Calculated properties

Task: estimate the r2SCAN result for the point defect Ga_Ir⁰ (4-fold site) in Ca₂Ir₃ZnGa₄ intermetallic [P4̄m2, tetragonal] (30-site supercell, all Δμ = 0 relative to the elemental phases).
Answer: formation energy 0.3 eV